Q: What does HSE06 give for Sr2CaAg2 (space group P4/mbm)?
A: The density of electronic states g(E) within roughly 0.4 eV on either side of the Fermi level is 0.567 states/eV per atom.

Task: estimate the LDA result for a sheet of magnesium tin oxide (MgSnO2) (space group Pmm2, No. 25) (2 layers thick) (remark: doubtful).
Answer: valence band maximum below the vacuum level 4.04 eV

Task: estimate the PET-MAD-S 1.6 (machine-learned potential) result for calcium gold germanide (Ca2AuGe2) (space group C2/m, No. 12) (remark: without LO-TO splitting).
Answer: highest Γ-point phonon frequency 220 cm⁻¹

Task: estimate the TASK result for neutral interstitial F in silver titanium fluoride (Ag3TiF7) (space group R3m, No. 160) (33-atom supercell).
Answer: net spin magnetisation per cell 1 μ_B and largest on-site spin moment 0.242 μ_B

Task: estimate the HSE06 result for a neutral Rh vacancy in RhSn4 intermetallic (space group C2/m, No. 12) (in the rhodium-rich limit, using a cell of 30 atoms) (remark: doubtful: it includes the strain energy of another functional's geometry).
Answer: E_f 2.44 eV

Task: estimate the PBEsol result for a Pt substitutional on Al in B2 IrAl (substitution level 1/16).
Answer: substitution energy 2.75 eV

Task: estimate the PBEsol result for Co5Cu7 intermetallic (space group Cmmm, No. 65).
Answer: formation energy 0.13 eV per atom

Task: estimate the LDA result for a (010) slab of magnesium cadmium mercury telluride (MgCdHgTe3) (space group Cm, No. 8) (4.6 Å thick film) (remark: doubtful: it includes the strain energy of another functional's geometry).
Answer: surface energy γ 0.35 J m⁻²

Q: What does r²SCAN give for L12 AuCu3 (space group Pm-3m)?
A: The density of electronic states g(E) within roughly 0.4 eV on either side of the Fermi level is 0.282 states/eV per atom.

Task: estimate the PBEsol result for HfAuAl intermetallic (space group P-6m2, No. 187).
Answer: elastic-constant Debye temperature TD 307.4 K

Q: What does HSE06 give for a Ni substitutional on Cd in cinnabar-type cadmium(II) telluride (8.33% Ni doping)?
A: The calculated largest Eg near the Fermi energy is 0.920 eV and the calculated highest occupied to lowest unoccupied eigenvalue gap is 0.920 eV.
Measurements on undoped CdTe (F-43m) find a band gap of 1.5 eV (bulk).

Q: What does PBEsol give for the (10-10) surface of V2Ru (space group P-3m1) (10.7 Å film)?
A: The surface energy γ is 3.07 J m⁻².